[DFT (r2SCAN)] amorphous In-Ga-Zn-O (In:Ga:Zn = 10:1:1), O atom (bonded to 4 In; 3.90 Å from the defect) at an O vacancy with one H 3.6 Å away (charge -1; as H on metal; the missing O was bonded to 3 In and 1 Zn; the metals nearest to the vacant site are In at 1.7 Å, In at 2.0 Å, In at 2.3 Å, In at 3.5 Å and In at 3.9 Å) (remark: not checked against measurements; a learned potential made the glass; it may ionize in a larger cell; metals trap two of the electrons, and in HSE06 such forms are almost never as stable as charge +1; without the cell's charged background, about 0.2 eV higher per unit of positive charge; with the core hole its sign may differ): initial-state O 1s core-level binding energy shift relative to the O average in the defect-free film = -0.04 eV, initial-state O 1s core-level binding energy shift relative to the same atom in the defect-free structure = 0.01 eV
[DFT (r2SCAN)] amorphous In-Ga-Zn-O (In:Ga:Zn = 5:1:3), O atom (bonded to 2 In and 2 Zn; 3.23 Å from the defect) at an O vacancy (charge 0; the missing O was bonded to 1 In, 1 Ga and 1 Zn; nearest metals Ga at 1.4 Å, Zn at 1.6 Å, In at 2.1 Å, Zn at 3.3 Å and Zn at 3.4 Å) (remark: not checked against measurements; a learned potential made the glass; with the core hole its sign may differ): initial-state O 1s core-level binding energy shift relative to the O average in the defect-free film = 0.10 eV, initial-state O 1s core-level binding energy shift relative to the same atom in the defect-free structure = -0.12 eV
[DFT (r2SCAN)] amorphous In-Ga oxide (In:Ga = 2:1), O atom (bonded to 4 In; 3.46 Å from the defect) at interstitial H (charge -1; as a hydroxyl; nearest metals In at 2.4 Å, Ga at 2.4 Å, In at 2.6 Å, In at 2.6 Å and In at 3.1 Å) (remark: not checked against measurements; a learned potential made the glass; metals trap two of the electrons, and in HSE06 such forms are almost never as stable as charge +1; includes a lasting rearrangement of the glass; without the cell's charged background, about 0.2 eV higher per unit of positive charge; with the core hole its sign may differ): initial-state O 1s core-level binding energy shift relative to the O average in the defect-free film = -0.11 eV, initial-state O 1s core-level binding energy shift relative to the same atom in the defect-free structure = 0.15 eV
[DFT (r2SCAN)] amorphous Ga-Zn-O with Ga:Zn = 1:2, O atom (bonded to 4 Zn; 3.03 Å from the defect) at interstitial H (charge -1; as a hydroxyl; nearest metals Zn at 2.2 Å, Zn at 2.4 Å, Zn at 2.4 Å, Zn at 2.5 Å and Zn at 2.6 Å) (remark: not checked against measurements; a learned potential made the glass; metals trap two of the electrons, and in HSE06 such forms are almost never as stable as charge +1; includes a lasting rearrangement of the glass; without the cell's charged background, about 0.2 eV higher per unit of positive charge; with the core hole its sign may differ): initial-state O 1s core-level binding energy shift relative to the O average in the defect-free film = -0.41 eV, initial-state O 1s core-level binding energy shift relative to the same atom in the defect-free structure = -0.24 eV
[DFT (r2SCAN)] amorphous Ga-Zn-O with Ga:Zn = 5:1, O atom (bonded to 3 Ga; 2.48 Å from the defect) at an O vacancy (charge +2; the missing O was bonded to 3 Ga; nearest metals Ga at 1.8 Å, Ga at 2.0 Å, Ga at 2.4 Å, Ga at 3.2 Å and Ga at 3.2 Å) (remark: not checked against measurements; a learned potential made the glass; without the cell's charged background, about 0.2 eV higher per unit of positive charge; with the core hole its sign may differ): initial-state O 1s core-level binding energy shift relative to the O average in the defect-free film = 0.17 eV, initial-state O 1s core-level binding energy shift relative to the same atom in the defect-free structure = -0.02 eV
[DFT (r2SCAN)] amorphous In-Ga-Zn-O (In:Ga:Zn = 2:1:2), O atom (bonded to 2 Ga and 2 Zn; 3.24 Å from the defect) at an O vacancy holding two H (charge +2; as one H on metal and a hydroxyl; the missing O was bonded to 3 In and 1 Zn; nearest metals Zn at 1.9 Å, In at 2.1 Å, In at 2.2 Å, Ga at 3.7 Å and In at 3.8 Å) (remark: not checked against measurements; a learned potential made the glass; without the cell's charged background, about 0.2 eV higher per unit of positive charge; with the core hole its sign may differ): initial-state O 1s core-level binding energy shift relative to the O average in the defect-free film = -0.10 eV, initial-state O 1s core-level binding energy shift relative to the same atom in the defect-free structure = 0.30 eV
[DFT (r2SCAN)] amorphous In-Ga-Zn-O (In:Ga:Zn = 1:1:4), O atom (bonded to 2 Ga and 1 Zn; 2.80 Å from the defect) at an O vacancy holding one H (charge +1; as H on metal; the missing O was bonded to 2 Ga and 2 Zn; nearest metals Ga at 1.8 Å, Ga at 1.9 Å, Zn at 2.5 Å, Zn at 2.7 Å and Zn at 3.3 Å) (remark: not checked against measurements; a learned potential made the glass; includes a lasting rearrangement of the glass; without the cell's charged background, about 0.2 eV higher per unit of positive charge; with the core hole its sign may differ): initial-state O 1s core-level binding energy shift relative to the O average in the defect-free film = 0.43 eV, initial-state O 1s core-level binding energy shift relative to the same atom in the defect-free structure = 0.01 eV
[DFT (r2SCAN)] amorphous In-Zn oxide (In:Zn = 5:1), O atom (bonded to 4 In; 3.36 Å from the defect) at an O vacancy (charge +2; the missing O was bonded to 3 In; nearest metals In at 2.3 Å, In at 2.4 Å, In at 2.4 Å, In at 3.2 Å and In at 3.5 Å) (remark: not checked against measurements; a learned potential made the glass; without the cell's charged background, about 0.2 eV higher per unit of positive charge; with the core hole its sign may differ): initial-state O 1s core-level binding energy shift relative to the O average in the defect-free film = 0.46 eV, initial-state O 1s core-level binding energy shift relative to the same atom in the defect-free structure = 0.02 eV
[DFT (r2SCAN)] amorphous In-Ga-Zn-O (In:Ga:Zn = 3:1:2), O atom (bonded to 1 In, 1 Ga and 2 Zn; 2.90 Å from the defect) at an O vacancy holding one H (charge -1; as H on metal; the missing O was bonded to 1 In and 2 Zn; nearest metals Zn at 1.8 Å, Zn at 2.0 Å, In at 2.1 Å, In at 3.3 Å and Ga at 3.4 Å) (remark: not checked against measurements; a learned potential made the glass; it may ionize in a larger cell; metals trap two of the electrons, and in HSE06 such forms are almost never as stable as charge +1; without the cell's charged background, about 0.2 eV higher per unit of positive charge; with the core hole its sign may differ): initial-state O 1s core-level binding energy shift relative to the O average in the defect-free film = 0.55 eV, initial-state O 1s core-level binding energy shift relative to the same atom in the defect-free structure = 0.16 eV
[DFT (r2SCAN)] amorphous In-Zn-O with In:Zn = 2:1, O atom (bonded to 3 In and 1 Zn; 2.68 Å from the defect) (the lower in shift of 2 such) at an O vacancy holding two H (charge 0; as two H on metals; the missing O was bonded to 4 In; nearest metals In at 1.9 Å, In at 2.1 Å, In at 2.4 Å, In at 2.6 Å and In at 3.4 Å) (remark: not checked against measurements; a learned potential made the glass; with the core hole its sign may differ): initial-state O 1s core-level binding energy shift relative to the O average in the defect-free film = -0.48 eV, initial-state O 1s core-level binding energy shift relative to the same atom in the defect-free structure = 0.13 eV
[DFT (r2SCAN)] amorphous In-Ga-Zn-O (In:Ga:Zn = 1:4:1), O atom (bonded to 1 In and 2 Ga; 3.55 Å from the defect) at interstitial H (charge -1; as H on metal; nearest metals Ga at 1.6 Å, Ga at 1.6 Å, Ga at 2.5 Å, Ga at 3.1 Å and Ga at 3.3 Å) (remark: not checked against measurements; a learned potential made the glass; usually not the lowest form at this charge; includes a lasting rearrangement of the glass; without the cell's charged background, about 0.2 eV higher per unit of positive charge; with the core hole its sign may differ): initial-state O 1s core-level binding energy shift relative to the O average in the defect-free film = -0.21 eV, initial-state O 1s core-level binding energy shift relative to the same atom in the defect-free structure = -0.05 eV
[DFT (r2SCAN)] amorphous In-Zn-O with In:Zn = 1:5, O atom (bonded to 1 In and 3 Zn; 3.39 Å from the defect) at an O vacancy with one H 2.3 Å away (charge -1; as H on metal; the missing O was bonded to 1 In and 4 Zn; the metals nearest to the vacant site are Zn at 1.5 Å, Zn at 1.7 Å, Zn at 2.0 Å, Zn at 2.4 Å and In at 2.4 Å) (remark: not checked against measurements; a learned potential made the glass; it may ionize in a larger cell; metals trap two of the electrons, and in HSE06 such forms are almost never as stable as charge +1; without the cell's charged background, about 0.2 eV higher per unit of positive charge; with the core hole its sign may differ): initial-state O 1s core-level binding energy shift relative to the O average in the defect-free film = 0.53 eV, initial-state O 1s core-level binding energy shift relative to the same atom in the defect-free structure = -0.05 eV
[DFT (r2SCAN)] amorphous In-Ga-Zn-O (In:Ga:Zn = 2:3:1), O atom (of a hydroxyl; neighbours Ga at 1.96 Å (which has 5 O), Ga at 2.09 Å (5 O), In at 2.19 Å (6 O); H at 0.989 Å; 0.99 Å from the defect) at interstitial H (charge +1; as a hydroxyl; nearest metals Ga at 2.6 Å, Ga at 2.6 Å, In at 2.7 Å, Zn at 2.8 Å and Ga at 2.8 Å) (remark: not checked against measurements; a learned potential made the glass; includes a lasting rearrangement of the glass; without the cell's charged background, about 0.2 eV higher per unit of positive charge; with the core hole its sign may differ): initial-state O 1s core-level binding energy shift relative to the O average in the defect-free film = 0.69 eV, initial-state O 1s core-level binding energy shift relative to the same atom in the defect-free structure = 1.25 eV
[DFT (r2SCAN)] amorphous In-Ga-O with In:Ga = 1:5, O atom (bonded to 3 Ga; 2.98 Å from the defect) at an O vacancy holding one H (charge -1; as H on metal; the missing O was bonded to 3 Ga; nearest metals Ga at 1.9 Å, Ga at 2.1 Å, Ga at 2.2 Å, Ga at 3.2 Å and Ga at 3.3 Å) (remark: not checked against measurements; a learned potential made the glass; metals trap two of the electrons, and in HSE06 such forms are almost never as stable as charge +1; without the cell's charged background, about 0.2 eV higher per unit of positive charge; with the core hole its sign may differ): initial-state O 1s core-level binding energy shift relative to the O average in the defect-free film = -0.86 eV, initial-state O 1s core-level binding energy shift relative to the same atom in the defect-free structure = -0.11 eV
[DFT (r2SCAN)] amorphous Ga2O3, O atom (bonded to 3 Ga; 3.06 Å from the defect) at an O vacancy (charge 0; the missing O was bonded to 3 Ga; nearest metals Ga at 1.7 Å, Ga at 1.7 Å, Ga at 2.1 Å, Ga at 3.1 Å and Ga at 3.2 Å) (remark: not checked against measurements; a learned potential made the glass; with the core hole its sign may differ): initial-state O 1s core-level binding energy shift relative to the O average in the defect-free film = -0.27 eV, initial-state O 1s core-level binding energy shift relative to the same atom in the defect-free structure = 0.03 eV
[DFT (r2SCAN)] amorphous In-Ga-Zn-O (In:Ga:Zn = 1:1:2), O atom (bonded to 1 In, 1 Ga and 1 Zn; 3.09 Å from the defect) at an O vacancy with one H 3.4 Å away (charge -1; as H on metal; the missing O was bonded to 1 Ga and 3 Zn; the metals nearest to the vacant site are Zn at 1.5 Å, Ga at 1.6 Å, Zn at 2.8 Å, Zn at 3.3 Å and Zn at 3.4 Å) (remark: not checked against measurements; a learned potential made the glass; metals trap two of the electrons, and in HSE06 such forms are almost never as stable as charge +1; without the cell's charged background, about 0.2 eV higher per unit of positive charge; with the core hole its sign may differ): initial-state O 1s core-level binding energy shift relative to the O average in the defect-free film = -0.04 eV, initial-state O 1s core-level binding energy shift relative to the same atom in the defect-free structure = 0.05 eV